crystal, space group, system, measured, method, remark, electron effective mass m* [m₀]
Cd2 Mg1 Se4 Zn1, P3m1, -, -, PBEsol, -, 0.10
Al1 Hf2 Li1 O6, Pmm2, -, -, LAK, -, 0.50
AlBN2, P3m1, +1.5% biaxial strain in the (0001) plane, -, PBEsol, -, 0.89
Bi3 N8 V3, Pm, -, -, PBE, -, 0.85
C1 Ga1 Li1, P6₃/mmc, -, -, PBE+D3(BJ), -, 0.27
Ga1 In1 O6 Sc2, R3, +0.5% (0001) biaxial strain, -, PW91, -, 0.43
1T-hafnium diselenide, -, shear strain of +1.2% between the [112̄0] and [0001] directions, -, rev-vdW-DF2, doubtful, 0.44
Mg1 O2 Zn1, P3m1, "+1.6% (0001) biaxial strain, out-of-plane dimension fixed", -, PBE, -, 0.27
Al1 As3 In3 P1, R3m, +0.75% (0001) biaxial strain, -, LDA, doubtful: the gap is so narrow that the bands may be inverted, 0.02
Ge3 Sc2 Se3 Te3, C2/m, -, -, PBE, doubtful: the gap is so narrow that the bands may be inverted, 0.60
Mo1 S8 W3, Imm2, uniaxial strain ε = -1% along [100], -, optB88-vdW, doubtful, 0.63
S3 Se1 Sn2, Ima2, +2% (001) biaxial strain, -, PBE+D3, -, 0.39
Hg1 Te4 Zn3, Amm2, uniaxial strain ε = -2% along [010], -, LDA, -, 0.06
Ge7 Si5, P3, -, -, LDA, doubtful: the gap is so narrow that the bands may be inverted, 0.22
Al3 Bi1 Sb2, I4̄m2, -, -, optB88-vdW, -, 0.04
Mo4 S1 Se7, Pm, uniaxial strain ε = +2% along [100], -, GFN1-xTB (tight binding), doubtful: it relaxed to a cell whose proportions differ from the given one's by over 8%, 0.98
cadmium fluoride, -, "2D sheet, under an in-plane biaxial strain of +1%", -, PBE, -, 0.55
hafnium disulfide, P6₃mc, -, -, GLLB-SC, -, 0.68
zincblende aluminum arsenide, -, "+1.6% (110) biaxial strain, out-of-plane dimension fixed", "unstrained AlAs (F-43m): electron mass = 0.71 m_e (density-of-states, X minimum)", PBE, doubtful, 0.09
Ga4 N6 Sc1 Y1, Cm, -, -, r2SCAN, -, 0.48
LiBeBi, P4/nmm, -, -, PBE, -, 0.33
CuGaCl4, Cmmm, at 2 GPa, -, PBEsol+D3, doubtful: the gap is so narrow that the bands may be inverted, 0.47
Al2 As2 Ga2 P1 Sb1, Aem2, -1.5% (010) biaxial strain, -, LDA, -, 0.14
yttrium niobate, P2₁/c, uniaxial strain ε = -2.4% along [001], -, revPBE, doubtful: the differences between the cells may be largely numerical noise or rounding, 0.68
sodium orthoplumbate, P1̄, constrained to the Na₄SnO₄ lattice, -, PBE+D3(BJ), -, 0.38
β-lithium orthovanadate, -, external pressure of 6 GPa, -, PBEsol, doubtful, 8.49
ScAlO3, R-3, -, -, PBE, -, 2.67
B2 Hg1 O6 Sr2, R3̄m, constrained to the Ba₂HgB₂O₆ lattice, -, PBEsol, -, 0.37
Hf2 O6 Sb1 Tl1, Amm2, -, -, PBEsol, -, 0.36
tungsten disulfide, P6₃/mmc, uniaxial strain ε = +1.5% along [11̄00], -, PBE+D3(BJ), doubtful, 0.53
B3 Ga2 In1 N6, P3m1, external pressure of 4.5 GPa, -, PBE, -, 0.48
vacancy-ordered double perovskite cesium tellurium chloride, -, uniaxial strain ε = -1.6% along [110], -, PBE, doubtful, 0.73